DFT results

1. tetragonal strontium acetylide, under biaxial strain of +2.4% in the (110) plane: HSE theoretical bandgap energy 3.05 eV
2. Al3As2Sb in Imm2, +3% biaxial strain in the (010) plane: r²SCAN minimum optical phonon frequency ω_min at the Γ point (imaginary modes negative) 83.89 cm-1, orientation-averaged phonon thermal conductivity at room temperature 41.89 W m-1 K-1, lattice thermal conductivity (κxx + κyy + κzz)/3 at room temperature with one isotope per element 43.05 W m-1 K-1
3. tetragonal VW2B2 in P4/mbm, no. 127: PET-OMAD-S (machine-learned potential) atomic volume 10.7 Å³/atom
4. hexagonal Sc2ZrO in P6_3/mmc, no. 194: PBEsol+U atomic volume 16.8 Å³/atom
5. orthorhombic InSbSe3 in Cmc2_1, no. 36, [100] axis strained uniaxially by -3%: r2SCAN+D3(BJ) strain-induced change in total energy 6.037 meV/atom, uniaxial normal stress (compression negative) -2.457 GPa
6. rhombohedral cadmium metatitanate in R3c, no. 161, with the lattice vectors of MgTiO3: SG4 one-third of the trace of the high-frequency dielectric tensor 6.583, mean long-wavelength refractive index 2.566, extraordinary minus ordinary refractive index -0.016
7. tetragonal CuNb2Sb3 in P-4m2, no. 115: LDA minimum optical phonon frequency ω_min at the Γ point (imaginary modes negative) 91.93 cm-1
8. rhombohedral Sr2PtAl in R3m, no. 160: r²SCAN atomic volume 34.1 Å³/atom
9. rhombohedral PdAu2Sn4 in R-3m, no. 166, [0001] axis strained uniaxially by +3%: GGA-PBEsol atomic volume 22.8 Å³/atom
10. triclinic nickel tungsten oxide in P-1, no. 2: HSE (remark: not the ground state) total magnetic moment per atom 0.33 μB/atom
11. rhombohedral Ge2Sc2S2Te3 in R3m, no. 160: r2SCAN+rVV10 crystal density 4.994 g cm⁻³, avg. NN distance rNN 2.705 Å, lattice parameter along the a axis 4.096 Å, unit cell dimension c 46.83 Å, mean first-shell distance ⟨R⟩ for the Sc site 2.761 Å
12. rhombohedral Cs3Li3As2 in R-3m, no. 166: LDA Hill-averaged shear modulus GH 6.00 GPa, modulus of elasticity (Hill average) 16.20 GPa, stiffness matrix element C11 29.39 GPa, stiffness matrix element C12 11.50 GPa, stiffness matrix element C13 13.47 GPa
13. elpasolite-type Cs2NaAlF6, under biaxial strain of +1% in the (001) plane: HSE theoretical direct band gap 8.994 eV, strain-induced change in total energy 0.314 meV/atom, average in-plane normal stress (+ tensile, − compressive) 0.308 GPa
14. tetragonal SrAuAl3 in I4mm, no. 107: GGA-PBEsol atomic volume 21.0 Å³/atom
15. tetragonal BaLaTi2O5 in P4/mmm, no. 123: MACE-MPA-0 (machine-learned potential) bulk modulus K 152 GPa
16. scheelite calcium wolframate, [001] axis strained uniaxially by -1.5%: SevenNet-l3i5 (machine-learned potential) (remark: without LO-TO splitting) highest optical phonon frequency at Γ 851 cm-1; vs observed: unstrained CaWO4 (scheelite, I41/a): highest zone-centre phonon 912 cm⁻¹ (single crystal, Raman, Ag mode)